{"formula": "a C vacancy near the interface of SiO2 on 4H-SiC(1-100)", "case": "1.2 Å into the 4H-SiC from interface 2, at a site bonded to 4 Si", "xc": "r²SCAN", "remark": "one site in one model; the carrier is trapped on other atoms nearby; involves a charge that breaks a bond of the interface's own; the same calculation in HSE06 missed its lab check", "transition level above valence band of 4H-SiC (0/-2) [eV]": 2.26}